DFT results

W2SSe2Te (P3m1), P3m1 order with 10% unlike pairs / HSE / calculated bandgap 0.42 eV
Ag3Cl2F (I4/mmm) / GGA-PBEsol / formation energy from the elements -0.57 eV atom⁻¹
Si2CSn (Pmm2), at p = 10 GPa / optB88-vdW / electronic DOS in a window of about ±0.2 eV centered on the Fermi energy 0.240 states/eV per atom / avg. Fermi velocity vF 8.485 10⁵ m/s
CoSe (P63/mmc), -1.2% uniaxial strain along [0001] / GGA-PBEsol / length of lattice vector a 3.562 angstrom / c-axis lattice parameter 5.042 angstrom / ρ_calc 8.265 g cm⁻³ / nearest-neighbor distance averaged over all atoms 2.412 angstrom / d_min(Co–first shell) 2.412 angstrom / d_max from Co to its first coordination shell 2.521 angstrom; vs experimental value: unstrained CoSe (B8_1, P63/mmc): a = 3.613, c = 5.3 Å; unstrained CoSe (hexagonal, P63/mmc): density = 7.65 g/cm³ (298 K)
NiCo5Pd2 (P3m1), +1.5% (0001) biaxial strain / GGA-PBE / calculated bandgap 0.00 eV
PtFeNi2 (R3m) / PET-OMat-S (machine-learned potential) / min. optical phonon freq. at Γ (imag. as negative) 71.06 1/cm
InBC (P-6m2) / GGA-PBEsol / formation energy from the elements 0.42 eV atom⁻¹
In2GaAlS6 (P-6m2) / GGA-PBE / min. optical phonon freq. at Γ (imag. as negative) -122.4 1/cm
MoRu (P-6m2), -1.2% (0001) biaxial strain / GGA-PBEsol / strain along the (0001) plane normal 0.696 %
ZrNiGe2Si2 (F222) / LDA / formation energy from the elements -0.18 eV atom⁻¹
InOBr (Fddd) / GGA-PBE / formation energy from the elements -0.85 eV atom⁻¹
Ca2O (R-3m) / LDA / mean atomic volume 20.1 Å3/atom